Relaxed structures from a DFT study of these cases:
- a Si dangling bond (backed by two Si and one O) with Sb in place of the Si near the interface of HfO2/SiO2 on Si(001)
- a Si dangling bond (backed by two Si and one O) near the interface of HfO2/SiO2 on Si(001)

They can include metastable forms and reference structures, such as a clean host or a free molecule. Learned potentials proposed many of the starting structures, and made any amorphous part.

A periodic cell (H3Hf33O130SbSi121, charge +2), relaxed in r2SCAN:
288
Lattice="10.8885 0 0 0 10.8885 0 1.0762 -0.3654 37.9438" pbc="T T T"
O 2.856 2.76 0.174
Si 4.039 3.88 0.241
O 8.32 8.134 0.223
Si 9.474 9.275 0.217
Si 1.99 7.044 0.302
Si 1.591 1.76 0.393
Si 7.523 1.815 0.519
Si 7.218 6.969 0.466
Si 9.201 3.599 0.559
Si 0.244 8.138 1.531
Si 2.845 0.088 1.599
Si 5.688 2.802 1.637
Si 8.497 0.04 1.694
Si 3.028 5.486 1.698
Si 5.651 8.207 1.716
Si 0.099 2.79 1.845
Si 8.33 5.387 1.785
Si 1.549 9.534 2.946
Si 4.278 1.41 2.953
Si 1.569 4.18 3.04
Si 9.787 6.809 2.978
Si 7.047 9.589 3.01
Si 6.936 4.121 3.137
Si 4.333 6.836 3.086
Si 9.787 1.315 3.173
Si 5.639 0.048 4.366
Si 8.355 2.725 4.44
Si 2.936 2.764 4.373
Si 0.218 5.504 4.434
Si 2.917 8.215 4.377
Si 8.408 8.184 4.364
Si 0.276 -0.041 4.462
Si 5.645 5.496 4.507
Si 4.294 9.566 5.742
Si 1.61 1.387 5.765
Si 6.987 1.377 5.767
Si 4.261 4.109 5.783
Si 9.74 4.108 5.764
Si 1.575 6.862 5.763
Si 7.057 6.854 5.784
Si 9.751 9.517 5.771
Si 8.372 0.011 7.109
Si 0.22 2.741 7.131
Si 5.642 2.749 7.134
Si 2.916 5.49 7.135
Si 5.665 8.209 7.135
Si 2.957 0.036 7.155
Si 8.393 5.467 7.159
Si 0.211 8.177 7.159
Si 4.317 1.397 8.512
Si 9.72 1.376 8.469
Si 1.568 4.129 8.483
Si 7.004 4.099 8.49
Si 4.3 6.828 8.485
Si 9.746 6.825 8.525
Si 1.577 9.545 8.489
Si 7.033 9.56 8.494
Si 11.06 -0.008 9.836
Si 2.958 2.798 9.845
Si 5.697 0.04 9.872
Si 8.35 2.72 9.862
Si 5.652 5.461 9.871
Si 11.101 5.458 9.886
Si 2.954 8.197 9.864
Si 8.37 8.189 9.885
Si 1.567 1.39 11.074
Si 9.688 4.101 11.194
Si 1.587 6.835 11.214
Si 6.993 6.829 11.228
Si 4.361 9.547 11.197
Si 7.028 1.371 11.289
Si 4.32 4.117 11.276
Si 9.708 9.549 11.268
Si 2.97 0.098 12.425
Si 11.065 2.668 12.451
Si 2.965 5.529 12.616
Si 8.342 5.469 12.601
Si 11.11 8.181 12.593
Si 8.329 -0.03 12.71
Si 5.679 2.741 12.676
Si 5.685 8.196 12.652
Si 1.529 4.06 13.717
Si 1.672 9.61 13.751
Si 4.283 1.323 13.949
Si 9.788 1.33 13.928
Si 9.738 6.824 13.946
Si 7.014 4.128 14.044
Si 4.248 6.936 14.052
Si 7.003 9.495 14.171
Si 2.62 2.538 15.092
Si 10.947 5.195 15.107
Si 0.557 0.186 15.191
Si 8.73 2.964 15.222
Si 5.84 5.776 15.343
Si 3.275 8.786 15.254
Si 5.1 10.42 15.273
Si 8.248 7.856 15.492
O 1.562 1.401 15.598
O 9.851 4.085 15.668
O 7.06 6.774 15.75
H 0.857 5.821 16.179
O 3.04 3.358 16.414
O 8.181 2.175 16.528
O 11.2 10.24 16.569
H 5.389 -0.033 16.667
O 5.086 5.44 16.733
O 2.48 8.65 16.697
O 8.914 8.11 16.96
Si 1.279 9.362 17.57
O 6.468 3.575 17.824
Si 7.84 2.731 18.027
Si 2.576 3.395 17.979
O 10.022 5.917 17.965
O 1.053 3.991 18.072
Si 5.307 4.66 18.137
Si 9.78 7.502 18.219
O 11.22 8.241 18.233
O 2.67 1.9 18.549
O 9.211 3.486 18.488
O 3.82 4.219 18.64
Si 10.487 4.509 18.662
O 1.968 10.274 18.698
O 7.394 1.537 18.984
O 5.958 5.574 19.291
Si 2.07 0.778 19.541
O 8.988 7.738 19.628
O 0.568 1.297 19.887
O 6.657 10.083 19.974
O 10.713 4.774 20.219
Si 7.52 0.556 20.259
O 9.125 0.288 20.389
Si 6.389 5.201 20.818
O 2.944 0.599 20.872
Si 10.378 1.051 21.046
O 7.83 4.536 21.067
Si 9.19 8.006 21.229
Hf 5.99 8.821 21.325
O 5.28 4.168 21.43
O 6.387 6.679 21.503
O 10.372 8.965 21.55
O 7.087 1.209 21.658
O 3.249 5.766 21.653
Hf 9.709 4.478 21.843
O 10.021 2.436 21.884
O 4.139 8.24 21.86
O 9.313 6.596 22.077
O 1.542 7.706 22.137
O 7.857 8.595 22.054
O 2.851 3.15 22.162
Si 3.885 4.377 22.19
O 11.015 0.289 22.326
Si 3.007 7.195 22.358
O 5.372 10.3 22.577
Hf 3.152 1.046 22.798
O 11.29 4.828 23.139
Hf 0.685 9.241 23.11
Hf 7.576 6.658 23.338
O 2.572 9.966 23.277
Hf 6.574 0.859 23.547
O 4.902 1.977 23.588
O 1.58 1.821 23.721
O 3.833 4.615 23.845
O 6.466 5.026 23.811
O 8.856 4.876 23.939
Hf 10.426 1.547 23.953
O 8.402 1.998 24.002
O 3.34 7.222 24.034
O 5.871 7.635 24.027
Hf 4.424 9.207 24.126
Hf 1.84 3.837 24.167
O 11.456 7.836 24.647
Hf 10.425 6.041 24.731
O 10.629 10.61 24.725
O 8.728 7.465 24.787
O 6.21 10.155 24.891
O 3.706 0.348 25.046
Hf 7.496 3.619 25.007
Hf 5.033 5.937 24.975
O 10.991 3.085 25.248
O 1.374 5.488 25.462
O 6.577 1.68 25.55
Hf 4.537 2.214 25.723
O 2.708 3.018 25.89
O 5.581 4.024 25.921
Hf 2.147 7.326 25.999
O 3.707 8.782 26.024
O 6.693 6.279 26.314
O 3.752 6.034 26.499
O 8.595 9.775 26.517
O 9.78 5.996 26.604
Hf 6.811 -0.244 26.756
O 1.445 0.784 26.844
Hf 8.289 7.594 26.78
Hf 10.512 10.429 26.777
O 7.986 3.762 26.902
O 1.268 9.126 26.858
Hf 3.009 10.483 26.895
O 9.914 1.461 27.022
Hf 0.925 2.723 27.142
O 4.679 0.894 27.349
O 6.492 8.814 27.553
Hf 6.497 4.92 27.882
O 9.963 7.945 28.015
O 1.927 6.903 28.06
O 7.256 1.131 28.191
O 10.379 3.914 28.201
O 2.229 3.791 28.311
Hf 8.864 2.497 28.367
O 4.892 3.663 28.439
Hf 3.364 5.475 28.475
O 8.012 6.173 28.544
Hf 9.944 5.857 28.737
O 5.21 6.388 28.841
O 2.76 9.717 28.853
O 10.608 10.337 28.866
Hf 0.825 8.516 28.96
Hf 5.584 1.878 29.189
O 0.912 1.867 29.349
O 7.283 3.47 29.397
Hf 5.758 8.326 29.379
O 5.39 10.474 29.648
O 3.718 1.502 29.9
O 11.054 6.943 30.112
Hf 2.347 2.968 30.186
O 9.259 1.878 30.271
O 2.892 5.118 30.369
O 7.371 8.206 30.367
Hf 3.587 10.356 30.506
Hf 10.886 0.491 30.572
O 9.522 4.658 30.744
O 4.394 8.465 30.889
O 0.923 9.365 30.873
O 5.848 2.488 31.233
Hf 7.916 3.239 31.376
O 1.935 0.856 31.609
O 1.049 3.691 31.647
Si 7.7 8.412 31.933
Si 10.569 4.503 31.952
O 3.497 3.384 32.059
O 7.071 4.923 32.08
Hf 11.151 7.865 32.105
O 9.161 7.855 32.212
O 9.874 0.09 32.275
O 2.383 7.215 32.257
O 7.445 9.959 32.311
Hf 2.503 5.186 32.429
Si 4.821 2.596 32.496
O 11.223 5.816 32.617
O 7.807 1.72 32.651
O 3.209 9.838 32.707
O 6.493 7.593 32.756
Si 8.401 0.25 32.909
O 4.247 1.128 32.911
O 4.717 5.941 32.937
Hf 4.049 7.952 32.935
Si 2.738 0.474 32.988
O 9.765 3.591 33.072
Si 6.365 5.94 33.078
O 5.432 3.319 33.834
O 11.206 8.71 33.917
O 1.921 0.778 34.32
O 2.415 5.179 34.406
O 8.258 0.062 34.544
O 7.174 5.84 34.507
Si 9.978 3.441 34.717
O 3.422 7.597 34.822
O 11.499 2.887 35.091
O 8.794 2.512 35.286
Si 5.106 2.802 35.346
O 9.629 4.909 35.295
O 9.259 7.467 35.258
Si 10.763 8.128 35.333
Si 1.949 1.964 35.425
O 3.483 2.543 35.357
Si 8.479 6.059 35.448
Si 2.436 6.434 35.41
Si 7.804 1.246 35.532
O 6.192 1.581 35.532
O 11.829 6.984 35.753
O 5.436 3.816 36.6
O 10.804 9.225 36.584
O 1.856 1.28 36.91
O 2.847 5.831 36.887
O 7.86 6.002 36.967
O 8.126 0.773 37.054
H 10.793 3.691 37.201
O 3.968 7.941 37.839
Sb 5.422 9.26 37.873

A periodic cell (H3Hf33O130SbSi121), relaxed in r2SCAN:
288
Lattice="10.8885 0 0 0 10.8885 0 1.0762 -0.3654 37.9438" pbc="T T T"
O 2.867 2.736 0.129
O 8.315 8.125 0.18
Si 9.472 9.268 0.248
Si 4.043 3.866 0.271
Si 1.992 7.047 0.336
Si 1.598 1.75 0.416
Si 7.217 6.967 0.491
Si 7.521 1.806 0.556
Si 9.193 3.586 0.588
Si 0.241 8.134 1.526
Si 2.83 0.078 1.613
Si 5.683 2.793 1.64
Si 8.499 0.027 1.698
Si 3.033 5.479 1.693
Si 5.654 8.188 1.733
Si 0.107 2.783 1.846
Si 8.324 5.386 1.788
Si 4.277 1.4 2.97
Si 9.787 6.804 2.994
Si 1.542 9.522 2.967
Si 7.045 9.583 3.032
Si 6.934 4.113 3.148
Si 1.57 4.178 3.056
Si 4.334 6.819 3.107
Si 9.793 1.306 3.181
Si 5.635 0.037 4.369
Si 8.356 2.715 4.431
Si 2.933 2.759 4.369
Si 0.221 5.502 4.433
Si 2.916 8.201 4.377
Si 8.409 8.177 4.363
Si 5.651 5.486 4.514
Si 0.274 10.843 4.468
Si 1.614 1.382 5.774
Si 6.987 1.371 5.772
Si 4.259 4.1 5.791
Si 9.741 4.1 5.767
Si 7.062 6.848 5.796
Si 1.574 6.856 5.776
Si 9.748 9.511 5.781
Si 4.292 9.553 5.752
Si 8.37 0.006 7.104
Si 0.22 2.735 7.123
Si 5.643 2.742 7.128
Si 2.917 5.484 7.13
Si 5.666 8.201 7.131
Si 2.958 0.029 7.15
Si 8.398 5.459 7.154
Si 0.212 8.171 7.156
Si 4.32 1.391 8.516
Si 9.722 1.37 8.471
Si 1.568 4.123 8.485
Si 7.005 4.092 8.492
Si 4.3 6.821 8.49
Si 9.749 6.818 8.53
Si 1.577 9.54 8.494
Si 7.035 9.556 8.497
Si 11.061 -0.012 9.827
Si 8.352 2.716 9.848
Si 2.96 2.793 9.833
Si 5.699 0.034 9.863
Si 5.653 5.455 9.859
Si 11.102 5.451 9.88
Si 2.955 8.19 9.855
Si 8.372 8.185 9.875
Si 1.567 1.389 11.073
Si 9.688 4.093 11.195
Si 1.589 6.829 11.217
Si 6.994 6.824 11.224
Si 4.359 9.546 11.197
Si 7.031 1.367 11.286
Si 4.322 4.113 11.272
Si 9.71 9.544 11.267
Si 2.971 0.094 12.405
Si 11.065 2.664 12.434
Si 2.968 5.522 12.606
Si 8.344 5.468 12.579
Si 5.684 8.19 12.633
Si 11.113 8.18 12.581
Si 8.333 -0.031 12.698
Si 5.681 2.736 12.66
Si 1.532 4.048 13.715
Si 1.672 9.614 13.75
Si 4.283 1.319 13.938
Si 9.789 1.332 13.93
Si 9.737 6.822 13.939
Si 7.016 4.127 14.034
Si 4.256 6.926 14.05
Si 7.005 9.49 14.161
Si 2.625 2.523 15.072
Si 10.941 5.188 15.081
Si 0.56 0.19 15.17
Si 8.731 2.973 15.195
Si 3.28 8.778 15.228
Si 5.096 10.406 15.248
Si 5.851 5.771 15.317
Si 8.242 7.853 15.467
O 1.57 1.396 15.618
O 9.848 4.088 15.687
O 7.06 6.771 15.773
H 0.845 5.815 16.162
O 3.053 3.342 16.411
O 8.178 2.192 16.522
H 5.37 -0.05 16.65
O 11.198 10.251 16.57
O 5.107 5.417 16.724
O 2.488 8.654 16.694
O 8.91 8.108 16.956
Si 1.282 9.366 17.543
O 6.467 3.556 17.889
Si 7.853 2.725 18.015
Si 2.585 3.392 17.96
O 10.026 5.922 17.989
O 1.061 3.985 18.081
Si 5.307 4.657 18.127
Si 9.783 7.512 18.198
O 11.222 8.252 18.234
O 9.216 3.482 18.509
O 2.676 1.906 18.569
O 3.82 4.221 18.642
Si 10.494 4.505 18.649
O 1.964 10.268 18.7
O 7.439 1.514 18.977
O 5.945 5.58 19.297
Si 2.067 0.771 19.528
O 9 7.748 19.63
O 0.565 1.291 19.893
O 6.663 10.081 19.987
O 10.72 4.759 20.22
Si 7.529 0.555 20.261
O 9.127 0.268 20.438
Si 6.383 5.196 20.811
O 2.932 0.595 20.876
Si 10.387 1.044 21.056
O 7.827 4.539 21.084
Si 9.194 8 21.225
Hf 5.995 8.81 21.318
O 5.28 4.163 21.44
O 6.379 6.67 21.512
O 10.364 8.962 21.585
O 7.077 1.218 21.654
O 3.249 5.766 21.665
Hf 9.715 4.475 21.83
O 10.027 2.428 21.901
O 4.142 8.24 21.882
O 9.319 6.59 22.08
O 7.854 8.58 22.056
O 2.846 3.151 22.171
Si 3.884 4.374 22.195
O 1.544 7.704 22.153
O 11.039 0.289 22.337
Si 3.009 7.193 22.372
O 5.386 10.287 22.581
Hf 3.145 1.043 22.79
O 11.289 4.822 23.148
Hf 0.688 9.242 23.125
Hf 7.579 6.645 23.334
O 2.579 9.964 23.289
Hf 6.574 0.857 23.541
O 4.899 1.966 23.588
O 1.586 1.82 23.736
O 6.466 5.017 23.821
O 3.835 4.61 23.853
Hf 10.43 1.547 23.959
O 8.404 1.99 24.01
O 8.856 4.872 23.951
O 3.342 7.216 24.047
O 5.876 7.625 24.04
Hf 4.432 9.202 24.129
Hf 1.842 3.835 24.175
Hf 10.425 6.039 24.736
O 11.457 7.835 24.661
O 10.63 10.609 24.735
O 8.725 7.459 24.79
O 6.217 10.153 24.895
Hf 7.499 3.614 25.014
Hf 5.036 5.932 24.985
O 3.713 0.341 25.06
O 10.994 3.079 25.26
O 1.375 5.486 25.469
O 6.577 1.677 25.55
Hf 4.538 2.204 25.725
O 2.712 3.016 25.9
O 5.583 4.018 25.931
Hf 2.151 7.322 26.01
O 3.711 8.778 26.032
O 6.694 6.277 26.326
O 3.754 6.028 26.507
O 8.598 9.773 26.525
O 9.783 5.998 26.61
Hf 6.814 -0.242 26.76
Hf 8.292 7.59 26.786
Hf 10.517 10.425 26.79
O 1.451 0.779 26.85
O 7.991 3.761 26.908
O 1.275 9.124 26.869
Hf 3.016 10.478 26.907
O 9.919 1.457 27.035
Hf 0.932 2.718 27.157
O 4.686 0.892 27.355
O 6.489 8.82 27.561
Hf 6.503 4.918 27.893
O 9.967 7.947 28.021
O 1.939 6.906 28.07
O 7.261 1.134 28.194
O 10.384 3.916 28.204
O 2.235 3.792 28.318
Hf 8.87 2.498 28.38
O 4.899 3.668 28.453
Hf 3.372 5.473 28.491
O 8.017 6.174 28.55
Hf 9.949 5.857 28.752
O 5.217 6.39 28.848
O 2.767 9.722 28.868
O 10.614 10.336 28.874
Hf 0.829 8.514 28.977
Hf 5.59 1.879 29.206
O 0.918 1.868 29.349
O 7.292 3.472 29.405
Hf 5.756 8.331 29.392
O 5.401 10.487 29.664
O 3.72 1.507 29.898
O 11.063 6.938 30.112
Hf 2.35 2.972 30.199
O 9.271 1.881 30.274
O 2.897 5.114 30.377
O 7.37 8.205 30.372
Hf 3.597 10.363 30.525
Hf 10.893 0.491 30.586
O 9.53 4.665 30.741
O 4.396 8.472 30.893
O 0.916 9.363 30.884
O 5.845 2.501 31.238
Hf 7.921 3.245 31.395
O 1.936 0.856 31.608
O 1.048 3.689 31.652
Si 7.702 8.404 31.941
Si 10.569 4.504 31.959
O 3.496 3.381 32.066
O 7.068 4.928 32.079
Hf 11.157 7.868 32.137
O 9.165 7.844 32.199
O 9.874 0.092 32.276
O 2.387 7.213 32.258
O 7.455 9.952 32.314
Si 4.823 2.597 32.511
Hf 2.507 5.185 32.455
O 7.803 1.708 32.631
O 11.227 5.816 32.62
O 3.201 9.835 32.707
O 6.494 7.59 32.76
Si 8.401 0.247 32.922
O 4.25 1.115 32.884
O 4.717 5.941 32.94
Si 2.736 0.474 32.997
Hf 4.045 7.95 32.965
O 9.754 3.592 33.066
Si 6.367 5.937 33.094
O 5.434 3.315 33.843
O 11.188 8.721 33.926
O 1.917 0.779 34.32
O 2.421 5.184 34.414
O 8.256 0.066 34.547
O 7.173 5.836 34.511
Si 9.974 3.44 34.727
O 3.408 7.59 34.818
O 11.498 2.883 35.07
O 9.248 7.467 35.238
O 3.48 2.541 35.327
O 8.78 2.511 35.26
O 9.626 4.914 35.28
Si 1.948 1.96 35.444
Si 5.105 2.8 35.371
Si 2.426 6.429 35.444
Si 10.747 8.136 35.356
O 6.189 1.571 35.52
Si 8.475 6.061 35.472
Si 7.802 1.243 35.556
O 11.811 6.975 35.722
O 5.439 3.812 36.608
O 10.805 9.223 36.595
O 1.86 1.275 36.911
O 2.824 5.83 36.905
O 7.858 5.997 36.975
O 8.141 0.781 37.06
H 10.755 3.651 37.206
O 3.977 7.918 37.783
Sb 5.421 9.252 37.923

A periodic cell (H3Hf33O130SbSi121), relaxed in HSE06:
288
Lattice="10.8885 0 0 0 10.8885 0 1.0762 -0.3654 37.9438" pbc="T T T"
Sb 4.341 9.612 0.011
O 2.868 2.725 0.158
O 8.316 8.12 0.21
Si 4.041 3.854 0.287
Si 1.99 7.048 0.348
Si 9.473 9.259 0.264
Si 1.603 1.738 0.433
Si 7.217 6.965 0.506
Si 7.516 1.8 0.579
Si 9.185 3.573 0.618
Si 0.239 8.126 1.54
Si 2.833 0.073 1.634
Si 8.497 0.017 1.709
Si 5.679 2.787 1.659
Si 3.029 5.473 1.699
Si 5.652 8.182 1.748
Si 8.32 5.381 1.804
Si 0.107 2.771 1.858
Si 4.275 1.396 2.987
Si 9.784 6.798 3.004
Si 1.54 9.515 2.977
Si 7.044 9.577 3.042
Si 1.568 4.172 3.062
Si 4.331 6.81 3.115
Si 9.791 1.296 3.189
Si 6.93 4.108 3.159
Si 5.635 0.032 4.375
Si 8.355 2.709 4.433
Si 2.93 2.756 4.375
Si 0.219 5.495 4.436
Si 2.915 8.194 4.38
Si 8.407 8.171 4.369
Si 5.647 5.481 4.522
Si 0.273 10.835 4.474
Si 1.611 1.377 5.776
Si 6.986 1.367 5.773
Si 4.256 4.095 5.795
Si 9.739 4.094 5.766
Si 7.06 6.843 5.798
Si 1.572 6.851 5.776
Si 4.29 9.548 5.753
Si 9.746 9.505 5.784
Si 2.956 0.024 7.146
Si 8.369 0.002 7.1
Si 0.218 2.73 7.12
Si 5.641 2.736 7.125
Si 2.914 5.481 7.127
Si 5.664 8.197 7.128
Si 8.396 5.453 7.151
Si 0.21 8.165 7.153
Si 4.319 1.386 8.51
Si 9.72 1.366 8.464
Si 1.565 4.119 8.477
Si 7.003 4.087 8.485
Si 4.297 6.817 8.483
Si 9.748 6.812 8.524
Si 1.576 9.535 8.486
Si 7.033 9.553 8.489
Si 11.06 -0.016 9.814
Si 8.35 2.712 9.838
Si 2.958 2.79 9.821
Si 5.651 5.451 9.846
Si 2.955 8.188 9.845
Si 5.698 0.03 9.853
Si 11.102 5.447 9.869
Si 8.371 8.182 9.862
Si 1.565 1.385 11.056
Si 9.687 4.09 11.18
Si 1.588 6.826 11.201
Si 6.991 6.821 11.205
Si 4.359 9.542 11.184
Si 9.709 9.541 11.25
Si 7.029 1.364 11.272
Si 4.319 4.111 11.256
Si 2.971 0.093 12.384
Si 11.062 2.659 12.413
Si 5.678 2.734 12.639
Si 2.969 5.523 12.588
Si 8.341 5.468 12.556
Si 5.684 8.186 12.615
Si 11.112 8.178 12.56
Si 8.332 -0.036 12.678
Si 1.532 4.047 13.687
Si 1.673 9.612 13.724
Si 4.281 1.318 13.914
Si 9.786 1.328 13.908
Si 9.732 6.821 13.913
Si 7.015 4.128 14.006
Si 4.259 6.925 14.033
Si 7.007 9.483 14.136
Si 2.623 2.524 15.046
Si 10.934 5.183 15.045
Si 0.562 0.189 15.139
Si 8.725 2.971 15.166
Si 3.284 8.781 15.198
Si 5.098 10.403 15.213
Si 5.857 5.771 15.296
Si 8.244 7.851 15.447
O 1.566 1.397 15.576
O 9.839 4.087 15.642
O 7.063 6.772 15.744
H 0.829 5.803 16.135
O 3.038 3.338 16.388
O 8.173 2.2 16.496
O 11.209 10.258 16.542
H 5.374 -0.058 16.614
O 5.126 5.408 16.706
O 2.499 8.669 16.667
O 8.913 8.104 16.935
Si 1.293 9.376 17.514
Si 2.58 3.397 17.937
O 6.469 3.546 17.884
Si 7.86 2.727 17.992
O 10.04 5.935 17.982
O 1.064 4.002 18.068
Si 5.313 4.65 18.11
Si 9.794 7.523 18.179
O 11.231 8.263 18.2
O 9.217 3.497 18.472
O 2.657 1.917 18.553
O 3.822 4.218 18.61
Si 10.496 4.513 18.633
O 1.968 10.276 18.676
O 7.466 1.514 18.959
O 5.941 5.568 19.286
Si 2.06 0.776 19.508
O 9.026 7.767 19.615
O 11.444 1.275 19.882
O 6.66 10.092 19.971
Si 7.528 0.561 20.247
O 10.704 4.746 20.206
O 9.12 0.268 20.446
Si 6.373 5.197 20.804
O 2.926 0.611 20.855
Si 10.385 1.042 21.052
O 7.812 4.544 21.09
Si 9.195 7.999 21.214
Hf 5.991 8.811 21.293
O 5.266 4.176 21.438
O 6.365 6.672 21.499
O 7.065 1.223 21.635
O 10.352 8.957 21.615
O 3.241 5.78 21.671
Hf 9.707 4.477 21.822
O 10.029 2.426 21.893
O 4.147 8.248 21.88
O 7.846 8.568 22.029
O 9.309 6.586 22.06
O 2.842 3.17 22.174
Si 3.877 4.39 22.197
O 1.553 7.725 22.152
O 11.04 0.293 22.332
Si 3.012 7.21 22.373
O 5.412 10.272 22.576
Hf 3.128 1.056 22.769
O 11.269 4.82 23.148
Hf 0.694 9.253 23.13
Hf 7.571 6.648 23.32
O 2.591 9.98 23.279
Hf 6.573 0.864 23.524
O 4.882 1.95 23.573
O 1.579 1.837 23.72
O 6.464 5.025 23.828
Hf 10.431 1.56 23.948
O 3.832 4.621 23.851
O 8.847 4.881 23.942
O 8.4 2 24.002
O 3.344 7.231 24.045
O 5.875 7.623 24.045
Hf 4.439 9.212 24.127
Hf 1.836 3.847 24.177
Hf 10.417 6.048 24.728
O 11.455 7.845 24.66
O 10.635 10.63 24.734
O 8.719 7.452 24.781
O 6.215 10.17 24.894
Hf 7.493 3.624 25.017
Hf 5.037 5.935 24.992
O 3.708 0.344 25.072
O 10.998 3.078 25.259
O 6.568 1.693 25.526
O 1.368 5.5 25.454
Hf 4.53 2.201 25.708
O 2.707 3.021 25.891
O 5.578 4.022 25.933
Hf 2.15 7.33 26.01
O 3.703 8.788 26.026
O 6.691 6.282 26.333
O 3.747 6.039 26.508
O 8.606 9.778 26.52
O 9.779 6.008 26.604
Hf 6.823 -0.233 26.755
Hf 8.296 7.591 26.782
Hf 10.524 10.441 26.79
O 1.455 0.785 26.861
O 7.979 3.765 26.913
O 1.277 9.133 26.874
Hf 3.017 10.482 26.916
O 9.926 1.468 27.047
Hf 0.931 2.722 27.16
O 4.688 0.911 27.35
O 6.502 8.838 27.566
Hf 6.505 4.929 27.9
O 9.97 7.942 28.02
O 1.936 6.911 28.066
O 7.255 1.15 28.183
O 10.381 3.924 28.204
O 2.236 3.794 28.32
Hf 8.867 2.508 28.384
O 4.904 3.691 28.472
Hf 3.373 5.478 28.492
O 8.021 6.184 28.548
Hf 9.953 5.869 28.746
O 5.211 6.409 28.847
O 2.77 9.725 28.877
O 10.618 10.337 28.87
Hf 0.828 8.52 28.976
Hf 5.589 1.889 29.205
O 0.917 1.877 29.364
O 7.293 3.475 29.413
Hf 5.763 8.347 29.396
O 5.398 10.496 29.654
O 3.724 1.516 29.902
O 11.061 6.945 30.11
Hf 2.352 2.981 30.203
O 9.261 1.875 30.27
O 2.889 5.114 30.374
O 7.371 8.226 30.383
Hf 3.602 10.375 30.531
Hf 10.889 0.492 30.585
O 9.54 4.647 30.767
O 4.413 8.494 30.905
O 0.902 9.365 30.883
O 5.854 2.495 31.248
Hf 7.925 3.246 31.403
O 1.939 0.849 31.612
O 1.065 3.692 31.668
Si 7.714 8.415 31.948
Si 10.584 4.498 31.978
O 3.513 3.396 32.059
O 7.077 4.925 32.101
Hf 11.162 7.869 32.141
O 9.174 7.853 32.196
O 9.881 0.103 32.281
O 2.402 7.219 32.262
O 7.469 9.958 32.333
Si 4.827 2.6 32.515
Hf 2.518 5.193 32.458
O 7.821 1.715 32.641
O 11.244 5.818 32.614
O 3.209 9.844 32.71
O 6.514 7.594 32.768
Si 8.415 0.255 32.934
O 4.243 1.123 32.881
Si 2.736 0.477 33.002
O 4.738 5.958 32.951
Hf 4.057 7.957 32.97
O 9.787 3.595 33.098
Si 6.385 5.946 33.107
O 5.427 3.305 33.855
O 11.185 8.711 33.936
O 1.921 0.784 34.324
O 2.437 5.203 34.415
O 7.189 5.846 34.523
O 8.27 0.074 34.557
Si 9.994 3.438 34.755
O 3.425 7.604 34.824
O 11.515 2.881 35.107
O 3.49 2.523 35.346
O 8.804 2.503 35.278
O 9.629 4.905 35.31
O 9.265 7.456 35.258
Si 5.112 2.788 35.383
Si 2.446 6.444 35.447
Si 10.759 8.133 35.37
O 6.207 1.571 35.523
Si 1.96 1.948 35.463
Si 8.484 6.059 35.492
Si 7.817 1.245 35.57
O 11.833 6.985 35.73
O 5.44 3.79 36.627
O 10.808 9.211 36.614
O 1.877 1.254 36.924
O 2.844 5.847 36.907
O 7.861 6.002 36.99
O 8.142 0.79 37.077
H 10.735 3.631 37.231
O 3.966 7.934 37.828
